the decomposition step of surface-bound cyclic CH(CH2CH3)CH2CH2CH2CH2 to cyclic C(CH2CH3)CH2CH2CH2CH2 plus adsorbed H on Mo(110) was studied in RPBE//rev-vdW-DF2 (remark: the reactant is unbound in this method, so this means little), where its activation barrier from the adsorbed reactant equals 1.19 eV. SiHSiH* → 2 SiH* on Ru(10-11) was studied in optB88-vdW//rev-vdW-DF2 (remark: the same calculation in rev-vdW-DF2 missed its lab check; an adsorbate has partly split), where its activation barrier from the adsorbed reactant equals 0.69 eV.